DFT results

We ran HSE on Ag2S3 (Fdd2) and found that its computed band gap Eg is 2.23 eV. When Na4Ge2Te5 (P-1) is calculated with HSE, the computed band gap Eg is 1.74 eV. When V2TiLi3O6 (C2/m) is calculated with HSE, the computed band gap Eg is 0.00 eV. We ran r²SCAN on In3Hf2C4 (P63/mmc) and found that its computed band gap Eg is 0.00 eV. We ran r²SCAN on Zr3C2 (R-3m) and found that its computed band gap Eg is 0.00 eV. When Bi2Se3 (C2/m) is calculated with HSE, the computed band gap Eg is 0.84 eV. Measurements on Bi2Se3 (tetradymite, R-3m) find a band gap of 0.27 eV (298 K). When CuPbAsO4 (P-1) is calculated with HSE, the computed band gap Eg is 3.24 eV. When hexagonal Ga2S3 (start: r²SCAN) is calculated with GW (G₀W₀@r²SCAN), the computed band gap Eg is 3.37 eV. Measurements on Ga2S3 (α) find an optical gap of 3.42 eV (77 K). When Zr40Si10N19Cl (Cm) (no spin) is calculated with r²SCAN, the computed band gap Eg is 0.00 eV. When Mg2ZnS3 (Cc) (start: r²SCAN) is calculated with GW (G₀W₀@r²SCAN), the computed band gap Eg is 4.85 eV. We ran evGW0 on AgAsS2 (R-3) and found that its computed band gap Eg is 2.34 eV. In experiments on AgAsS2 (phase not stated), the band gap is 2.11 eV (295 K, indirect, polarization parallel to crystal axis, indirect absorption edge). When MnCoO3 (R-3) is calculated with r²SCAN, the computed band gap Eg is 0.59 eV. When MgK2Te2 (Ibam) is calculated with HSE, the computed band gap Eg is 3.26 eV. When Pt3Fe2 (Fdd2) is calculated with r²SCAN, the computed band gap Eg is 0.00 eV. We ran r²SCAN on rock-salt ZnS (Fm-3m) and found that its computed band gap Eg is 0.13 eV. When ZnS (phase not stated) is measured, the band gap is 3.54 eV (298 K). We ran G0W0 with spin-orbit coupling on AlMg2AgTe4 (I-42m) and found that its computed band gap Eg is 2.99 eV. When FeCu7Y24O48 (P-1) is calculated with r²SCAN+U, the computed band gap Eg is 1.03 eV. We ran G0W0 with spin-orbit coupling on CaBi2Te4 (R-3m) and found that its computed band gap Eg is 0.59 eV. When Zn3TeS2 (Cmc21) is calculated with HSE, the computed band gap Eg is 2.85 eV. When Al2Si2O7 (C2/c) is calculated with HSE, the computed band gap Eg is 7.19 eV. We ran HSE on Gd2BaSi3O10 (P21/m) and found that its computed band gap Eg is 6.54 eV. We ran an optimally tuned hybrid with spin-orbit coupling on Ga2Ag2TeS3 (C2) and found that its computed band gap Eg is 2.26 eV. We ran HSE on Cu3Ho3Sb4 (I-43d) (remark: 4f levels left out) and found that its computed band gap Eg is 0.63 eV. When Ga2BaGeS6 (P1) is calculated with HSE, the computed band gap Eg is 3.85 eV. In experiments on Ga2BaGeS6 (trigonal, R3), the band gap is 3.23 eV.